formula  system  method  remark  r_min(Mn–Al), charge state q = -1 [angstrom]
aluminum antimonide  Mn interstitial defect  r2SCAN+rVV10  the guest may have taken a host atom's site  2.50